First-principles data

Gd5Mo2O12 [C2/m] / PBE / enthalpy of formation: -3.01 eV atom⁻¹
tetragonal CsV2HSe2 [P4/mmm] / r2SCAN+rVV10 / largest atomic magnetic moment: 1.74 μB / μ0M: 0.00 T / energy change from FM to the most stable non-FM ordering: -365 meV per magnetic atom
orthorhombic CsGaTeS [Immm] / HSE06 / computed direct gap Eg^dir: 2.44 eV
monoclinic Tb2O3 [C2/m], gap: HSE06, wavelength: 589, thickness: 500 / PBE with independent particles and HSE06's gap, at long wavelengths / independent-particle refractive index in the long-wavelength limit: 2.01 / independent-particle birefringence Δn in the long-wavelength limit: 0.040 [measured: Tb2O3 (Ia-3): refractive index = 1.964 (at 589 nm, only one index listed)]
Ta4Te [P4/nmm] / PBE / enthalpy of formation: -0.13 eV atom⁻¹
hexagonal ThFe2Ni3 [P6/mmm], double counting: fixed, kelvin: 600 / PBEsol+DMFT at 600 K with a fixed double counting, paramagnetic / charge gap of the paramagnetic DMFT solution: 0.0 eV / DMFT mass enhancement 1/Z: 3.2 / Sommerfeld coefficient γ per formula unit from DMFT: 78.8 mJ/(mol K²) / largest long-lived local moment of the paramagnet along a single axis from dynamical mean-field theory: 2.0 μB / largest DMFT instantaneous local moment m_inst along the spin quantisation axis: 2.40 μB
Ba2BiH [I4/mmm] / HSE06 / computed energy gap: 0.00 eV
trigonal BaCd2Sb2 [P-3m1] / r²SCAN / average volume per atom: 32.8 A^3/atom
Ce2U5O13 [R-3m] / HSE06 / electronic band gap at the HSE06 level: 2.22 eV
tetragonal K3FeO4 [I-42m] / r²SCAN / computed energy gap: 0.85 eV
monoclinic Tl2AgSbS4 [C2/c] / r2SCAN+rVV10 / average volume per atom: 27.0 A^3/atom
hexagonal V4SnC3 [P63/mmc] / PBE / compression modulus: 207 GPa
tetragonal HfCrC [P4/nmm] / r²SCAN / average volume per atom: 13.0 A^3/atom
monoclinic ordered AgTe0.5S1.5 [Cc] / r2SCAN+rVV10 / net magnetization: 0.00 μB per atom
LuOBr [P4/nmm] / rev-vdW-DF2 / enthalpy of formation: -2.95 eV atom⁻¹
trigonal Cs2AgBiI6 [P-3m1] / HSE06 / computed direct gap Eg^dir: 2.72 eV
tetragonal CsAuCl3 perovskite [I4/mmm] / r²SCAN / net magnetization: 0.00 μB per atom
KScTi2O6 [Pc] / r2SCAN+U / D_calc: 4.03 g/cc
hexagonal SrPtAs [P63/mmc] / r2SCAN+rVV10 / net magnetization: 0.00 μB per atom
tetragonal GdNbIr2Sb2 [I-42d] / r²SCAN / compression modulus: 145 GPa
trigonal Ti(SeO3)2 [P-3] / r2SCAN+rVV10 / computed direct gap Eg^dir: 2.85 eV
tetragonal Tl2Cu2MgO4 [I4/mmm] / r2SCAN+rVV10 / D_calc: 7.02 g/cc / decomposition energy ΔEd (compound minus competing phases): 155 meV/atom / cohesion energy: 4.01 eV atom⁻¹
triclinic Nb2SeI6 [P-1] / r2SCAN+rVV10 / average volume per atom: 35.6 A^3/atom
hexagonal LaCdTl [P63mc] / PBE / D_calc: 8.70 g/cc / decomposition energy ΔEd (compound minus competing phases): -26 meV/atom / cohesion energy: 2.74 eV atom⁻¹ / total density of states (TDOS) at EF: 0.14 per eV per atom